Calculated properties

Q: What does HSE06 give for an O vacancy with added N near the interface of amorphous SiO2 on amorphous InGaZnO4 (model 2) (0.5 Å into the amorphous SiO2 from interface 2) (remark: one site in one model; this method missed its lab check)?
A: The A_iso(14N) of the atom with the highest spin population, q = +2 is 33.3 MHz.